Calculations on the zinc cobalt selenide ZnCoSe2 (space group P-4m2) with r2SCAN meta-GGA yield a ΔH_f of -0.57 eV/atom.
With r2SCAN meta-GGA, we obtain for Zn2OSe (space group I-42d) a ΔH_f of -1.14 eV/atom.
Measurements on Y2S3 (P21/m) find a formation enthalpy of -1180 kJ/mol (298 K). With r2SCAN meta-GGA, we obtain for Y2S3 (yttrium sulfide) (space group P6_3/m) a ΔH_f of -2.32 eV/atom.
With r2SCAN meta-GGA, we obtain for the cesium iron telluride CsFe3Te3 (space group P-3) a ΔH_f of -0.38 eV/atom.
Calculations on LiCu2Bi7Sb2 (space group R3m) with r2SCAN+rVV10 yield a ΔH_f of -0.01 eV/atom.
Measurements on InS (Pnnm) find a formation enthalpy of -138.1 kJ/mol (298.15 K). With HSE06+D3, we obtain for orthorhombic InS (space group Pnnm) a ΔH_f of -0.66 eV/atom.
With r2SCAN meta-GGA, we obtain for Sr6La3Ga2GeV6O27 (space group P-31m) a ΔH_f of -2.97 eV/atom.
Calculations on BeCoSbS2 (space group Pca2_1) with r2SCAN+rVV10 yield a ΔH_f of -0.66 eV/atom.
With r2SCAN meta-GGA, we obtain for Cr3BN (space group Cmcm) a ΔH_f of -0.36 eV/atom.
Calculations on the copper magnesium telluride Cu2MgTe2 (space group P-3m1) with r2SCAN+rVV10 yield a ΔH_f of -0.35 eV/atom.
Calculations on Ni(ClO3)2 (space group Pa-3) with r2SCAN+U yield a ΔH_f of -0.28 eV/atom.
With r2SCAN meta-GGA, we obtain for AlSn2Ge2TaO12 (space group Cmm2) a ΔH_f of -2.25 eV/atom.
Calculations on Ag3PS4 (space group Pmn21) with r2SCAN meta-GGA yield a ΔH_f of -0.27 eV/atom.
With r2SCAN meta-GGA, we obtain for SiP2 (silicon diphosphide) (space group Pnnm) a ΔH_f of -0.11 eV/atom.
Calculations on LiCaBr5 (space group Pnma) with r2SCAN meta-GGA yield a ΔH_f of -1.45 eV/atom.
With r2SCAN meta-GGA, we obtain for the platinum telluride Pt2Te (space group P6_3/mmc) a ΔH_f of -0.19 eV/atom.
Calculations on the Ga-Sn compound Ga2Sn (space group I4_1/amd) with r2SCAN meta-GGA yield a ΔH_f of 0.17 eV/atom.
Measurements on Lu2O3 (Ia-3) find a formation enthalpy of -1878.2 kJ/mol (298.15 K). Calculations on Lu2O3 (space group Ia-3) with r2SCAN meta-GGA yield a ΔH_f of -3.86 eV/atom.
With r2SCAN meta-GGA, we obtain for the Li-Ca-Ag compound LiCaAg2 (space group Fm-3m) a ΔH_f of -0.17 eV/atom.
When SiO2 (cristobalite) is measured, the formation enthalpy is -909.5 kJ/mol (298 K, marked uncertain). Calculations on SiO2 (silica) (space group C2) with r2SCAN meta-GGA yield a ΔH_f of -3.01 eV/atom.
With HSE06 hybrid DFT, we obtain for Cs2WOF6 (space group Cc) a ΔH_f of -2.84 eV/atom.
Calculations on α-copper molybdate with r2SCAN+U yield a ΔH_f of -1.55 eV/atom.
With r2SCAN meta-GGA, we obtain for La4PtCTe2 (space group R-3m) a ΔH_f of -1.25 eV/atom.
Calculations on the zinc manganese oxide Zn4MnO5 (space group I-4m2) with r2SCAN+U yield a ΔH_f of -1.75 eV/atom.
Experiment gives InN (P63mc) a formation enthalpy of -4.2 kcal/mol, or -0.0911 eV/atom (298 K). Calculations on InN (indium nitride) (space group P4_2/mnm) with r2SCAN meta-GGA yield a ΔH_f of -0.05 eV/atom.
Calculations on GaSO3Cl2F (space group P1) with r2SCAN+rVV10 yield a ΔH_f of -1.54 eV/atom.
With r2SCAN meta-GGA, we obtain for the Sc-Hf-Os compound ScHfOs2 (space group Fm-3m) a ΔH_f of -0.61 eV/atom.
With r2SCAN meta-GGA, we obtain for BaNiO3 (barium nickelate) (space group Pnma) a ΔH_f of -1.96 eV/atom.
With vdW-DF-cx, we obtain for Re2PS4I2 (space group P-1) a ΔH_f of -0.41 eV/atom.
Calculations on the calcium scandium germanide Ca3ScGe4 (space group Pmm2) with r2SCAN meta-GGA yield a ΔH_f of -0.72 eV/atom.
With r2SCAN meta-GGA, we obtain for CaBeF4 (space group I41/a) a ΔH_f of -3.89 eV/atom.
Calculations on the Pt-Au-Al compound Pt2Au4Al (space group I4/mmm) with r2SCAN meta-GGA yield a ΔH_f of -0.38 eV/atom.